Calculated properties

At the r2SCAN on r2SCAN+rVV10 geometries level, a surface Ru atom (bonded to 9 Ru, and to Cl of the adsorbate; level with the adsorbate-free surface's top heavy atom; one of 3 alike) beside the adsorbed product of the step HfCl4 → HfCl3* + Cl* on adsorbate-free Ru(0001) (surface coverage 0.99 nm⁻²) (remark: the product may have lower forms) shows a Bader atomic charge q(Ru) in the electronic ground state of 0.07 e and a final-state Bader charge of Ru, including the core-hole charge of -0.21 e.